| Compound | Space group | System | Theory | Result |
|---|---|---|---|---|
| Cs₃KV₂O₆F₂ | P-3m1 | - | r2SCAN+rVV10 | crystallographic density D_x 3.96 g/cm^3; energy of cohesion 4.98 eV per atom |
| Tl₂HgTe₄ | I-42d | non-spin-polarized | r2SCAN+rVV10 | crystallographic density D_x 6.89 g/cm^3; energy of cohesion 2.29 eV per atom |
| CoZn | P4/mmm | - | r2SCAN | crystallographic density D_x 8.55 g/cm^3; energy of cohesion 3.09 eV per atom; density of states at the Fermi level 0.349 per eV per atom |
| K2PtSb2 | Cmcm | - | r2SCAN+rVV10 | crystallographic density D_x 5.39 g/cm^3; decomposition energy ΔE_d (compound minus competing phases) 8 meV per atom; energy of cohesion 3.26 eV per atom |
| Ti₃MoC₂Se₂ | P2₁/m | - | PBE | crystallographic density D_x 6.44 g/cm^3; decomposition energy ΔE_d (compound minus competing phases) 56 meV per atom; energy of cohesion 6.23 eV per atom; density of states at the Fermi level 0.50 per eV per atom |
| K₂Cu₂ZrS₄ | P4₂/mcm | - | PBE | crystallographic density D_x 3.28 g/cm^3; energy of cohesion 4.09 eV per atom |
| Fe₃Co₃Si₂ | P4₂/mcm | - | r2SCAN+rVV10 | crystallographic density D_x 7.71 g/cm^3; decomposition energy ΔE_d (compound minus competing phases) -19 meV per atom; energy of cohesion 5.32 eV per atom; density of states at the Fermi level 0.23 per eV per atom |
| CrGeVAsO8 | Imm2 | - | r2SCAN | crystallographic density D_x 5.49 g/cm^3; energy of cohesion 5.14 eV per atom |